First-principles data

a-SiO2 slab with 4.1 surface OH per nm², reaction O-H* + Ru(C6H6)(chd) → O-Ru(chd)(C6H6·H)* (Ru(C6H6)(chd) = (benzene)(1,3-cyclohexadiene)ruthenium), cell footprint 1.45 nm² by ωB97M-V//r2SCAN+rVV10 (remark: r2SCAN+rVV10 missed its lab check on barriers; a lower path may exist; one patch of a glass that a learned potential made; the slab has a lower form) -> activation barrier relative to the adsorbed state 2.31 eV, apparent barrier (transition state vs. separated reactants) 1.15 eV
H-terminated Si(100)-(2×1) (one H per dimer atom), etch step (*O)2(*SiH)SiF + HF(g) → (*O)(*SiH)SiF2 + *OH (HF breaking the Si-O back bond; O inserted in two of its back bonds), computational cell spanning 1.18 nm² in the surface plane by rev-vdW-DF2//r2SCAN+rVV10 (remark: r2SCAN+rVV10 missed its lab check on barriers) -> Ea (from the adsorbed state) 0.82 eV, E(TS) − E(separated reactants) 0.44 eV, reverse barrier height 1.02 eV